Simulation summary

DFT-HSE06 run on monoclinic zirconia [P21/c], Nb substituting for Zr complexed with an O interstitial, charge -2, spin 1/2, about C1 symmetry, nucleus: Zr with 7 O at 2.05 to 2.38 Å, 3.42 Å from the atom with the most spin (remark: hardly checked against measurements for such a metal; the isotropic part lacks core polarization) finished: Zr-91 spin-dipolar hyperfine constant A_dip (A∥ = A_iso + 2A_dip) = 0.45 MHz
r2SCAN on HSE06 geometries run on ordered Hf0.5Zr0.5O2 [Pc], F substituting for O complexed with N substituting for O, polar orthorhombic phase, Hf and Zr in alternate (001) planes, charge +1, spin 1/2, on the O site with 1 Hf and 2 Zr at a mean 2.11 Å and the O site with 2 Hf and 1 Zr at a mean 2.11 Å, about C1 symmetry, nucleus: Zr with 6 O at 2.03 to 2.30 Å and 1 N at 2.22 Å, 2.22 Å from the atom with the most spin (remark: this charge is never the stable one; the isotropic part lacks core polarization; in a test radical the isotropic part was over 25% off the all-electron value) finished: Zr-91 spin-dipolar hyperfine constant A_dip (A∥ = A_iso + 2A_dip) = -0.62 MHz